First-principles data

crystal, case, theory, remark, defect level (+2/+1) above E_V of a-Y₂O₃ [eV], E_CBM(a-Y₂O₃) − ε(+2/+1) [eV], defect level (+2/+1) above E_V of a-SiO₂ [eV], E_CBM(a-SiO₂) − ε(+2/+1) [eV]
O-vacancy defect near the interface of an amorphous Y₂O₃ film on amorphous SiO₂, "d = 4.3 Å from interface 1 into a-SiO₂, local coordination 2 × Si", HSE06 hybrid DFT, one site in one model; a metastable level; not converged with the cell's size; this method missed its lab check, 2.70, 2.45, 4.13, 3.35